alpha-Ti [P63/mmc], -2.4% biaxial strain in the (0001) plane by EAM (force field) => minimum optical phonon frequency ω_min at the Γ point (imaginary modes negative) 111.7 cm^-1
HgZnSiTe₄ [I4̄, #82] by PBE (remark: doubtful) => directionally averaged hole effective mass (harmonic mean) 0.229 m0
PtSn2Nb2S10 [Cm] by PBEsol (remark: doubtful: the gap is so narrow that the bands may be crossed or inverted) => computed band-gap energy 0.1 eV
RbLaO2 [R-3m] by PBE+D3 => CBM effective mass 0.68 m0
ordered InCl₀.₅I₀.₅ [P4/mmm, #123] by r2SCAN => CBM effective mass 0.37 m0
Ge2Si3 [R3m] by GFN1-xTB (tight binding) => volume 23 Å3/atom
high quartz (silicon dioxide), +1% biaxial strain in the (11-20) plane by PBE => E_strained − E_unstrained 1.679 meV/atom, mean in-plane stress (negative in compression) 2.020 GPa
ordered PbTe₀.₅S₀.₅ [R3̄m, #166], +1.5% biaxial strain in the (0001) plane by GW (G0W0 from PBE) => computed band-gap energy 0.9 eV
ordered Sn₀.₅Ge₀.₅Se₀.₅Te₀.₅, 2D form, +0.8% uniaxial strain along a shortest lattice vector by rev-vdW-DF2 => E_strained − E_unstrained 0.198 meV/atom, σ2D (uniaxial, tensile positive) 0.360 N/m
CSi₂ [P3m1, #156] by r2SCAN => computed band-gap energy 0.0 eV
cubic K3Bi [Fm-3m], +1% uniaxial strain along [110] by r2SCAN => theoretical density 3.384 g/cm³, ⟨dNN⟩ 3.725 Å, minimum first-shell distance around Bi 3.724 Å, d_max from Bi to its first coordination shell 3.742 Å, mean transverse strain ε_trans -0.276 % [lab value: unstrained K3Bi (P63/mmc): density = 2.98 g/cm³]
ordered Cd₀.₇₅Zn₀.₂₅Te [Cm, #8], +3% biaxial strain in the (001) plane by LDA => volume 33 Å3/atom